{"compound": "reaction Hf(CH3O)(MeCp)2(CH3)(NH2)* → Hf(CH3O)(MeCp)2(CH3)* + NH2* on Hf/N-terminated HfN(100)", "method": "rev-vdW-DF2", "Hf-N distance in the transition state (breaking bond) [Å]": 3.34, "magnitude of the transition state's imaginary frequency (rigid slab) [cm-1]": 65, "net Bader charge on the adsorbate in the transition state [e]": -0.95, "zero-point correction to the forward barrier [eV]": 0.00}